DFT results

formula  case  method  remark  S 2p core-level shift relative to the perfect crystal [eV]
cubic ZnS  Cl_S, charge +1, atom: S with 4 Zn at 2.29 to 2.36 Å, 3.8 Å from the defect  HSE06 ΔSCF on r2SCAN geometries  such values missed their lab check, which had only other elements  0.46